First-principles data

4H-SiC, Zr_C center, 4H polytype, quasi-cubic (k) C site, charge +2, Zr relaxed off the site, no free-carrier scattering, 1e20 defects/cm³ by PBEsol (partly with r2SCAN force constants) + T-matrix and Boltzmann transport (remark: the same calculation in r2SCAN missed its lab check on dopants that give free carriers; the defect's scattering is probably a little low; from a small supercell, whose images affect the defect strongly) -> mode-averaged phonon-defect scattering rate at 2 THz with only the interatomic force constants (IFCs) perturbed 0.63 ns⁻¹, mode-averaged phonon-defect scattering rate at 3 THz with only the interatomic force constants (IFCs) perturbed 4.0 ns⁻¹, mode-averaged phonon-defect scattering rate at 4 THz with only the interatomic force constants (IFCs) perturbed 25 ns⁻¹, mode-averaged phonon-defect scattering rate at 6 THz with only the interatomic force constants (IFCs) perturbed 170 ns⁻¹, mode-averaged phonon-defect scattering rate at 8 THz with only the interatomic force constants (IFCs) perturbed 200 ns⁻¹, mode-averaged phonon-defect scattering rate at 12 THz with only the interatomic force constants (IFCs) perturbed 230 ns⁻¹